Computed values

- crystalline TaWC2 on amorphous HfO2: r²SCAN (remark: a learned potential made the glass) electrode work function (WF) after interface cleavage 3.870 eV, unrelaxed work of adhesion 1.913 J m-2
- Pm-3m NiAl(110) on Pbcn AlTaO4(010): r²SCAN+rVV10 with HSE06 band edges (remark: this method failed a lab check: a barrier's change between two metals on one substrate) n-type SBH 0.94 eV, p-type SBH 4.04 eV
- Cr(111) [Im-3m] grown on SrZn2As2(0001) [P-3m1]: r²SCAN+rVV10 minimum atom–atom distance between film and substrate 2.61 Å, interface dipole -0.19 eV
- TiRu(100) [Pm-3m] grown on YB2(10-11) [P6/mmm]: r²SCAN+rVV10 work of separation per unit area 3.99 J m-2, minimum atom–atom distance between film and substrate 2.06 Å, work function of TiRu minus that of YB2 0.56 eV
- film of TiN(001) on Al2O3(100) (β-gallia type): r²SCAN+rVV10 interface distance d_int 2.91 Å
- Hf2Cu contact on AlP(110): r²SCAN interfacial energy per unit area (γ_int) 0.13 J m-2
- crystalline Ru3Zr on amorphous Al2O3 with 7 O/nm² between them: r²SCAN (remark: a learned potential made the glass; this method failed its lab check) effective work function (EWF) 4.747 eV
- a-Sm0.7B0.3O1.5/GaN gate stack: dielectric-dependent PBE0 (remark: a learned potential made the glass; 4f levels left out) calculated energy gap of the insulator 6.120 eV
- Nb3B4(101) [Immm] grown on NbAu2(10-11) [P6/mmm]: r²SCAN+rVV10 work of separation per unit area 4.04 J m-2, minimum atom–atom distance between film and substrate 2.18 Å, work function of Nb3B4 minus that of NbAu2 -0.30 eV
- InSb(110) [F-43m] grown on HoNiSb(110) [F-43m]: r²SCAN+rVV10 work of separation per unit area 1.81 J m-2, minimum atom–atom distance between film and substrate 2.62 Å, interface dipole 0.28 eV
- HfRu(111) [Pm-3m] grown on ZrPtGe(001) [Pnma]: r²SCAN+rVV10 work of separation per unit area 4.25 J m-2, minimum atom–atom distance between film and substrate 2.49 Å, work function of HfRu minus that of ZrPtGe -0.34 eV
- PbTi3O7(001) [P21/m] grown on CaMoO4(112) [I41/a]: r²SCAN+rVV10 work of separation per unit area 0.88 J m-2, minimum atom–atom distance between film and substrate 2.07 Å, interface dipole -0.24 eV